Simulation summary

crystal; symmetry; system; functional; remark; formation energy [eV]
Ca3Pt4Ga4; I-42m; neutral Ca vacancy (site 1 of 2), 33-atom cell, from the pure elements; vdW-DF3-opt2; doubtful: it includes the strain energy of another functional's geometry; 2.6
As4 Cd5 Rb2; Cmcm, #63; neutral arsenic-site vacancy (V_As) (site 2 of 2), 44-atom cell, μi = μi(pure element); OFR2; doubtful: it includes the strain energy of another functional's geometry; 2.2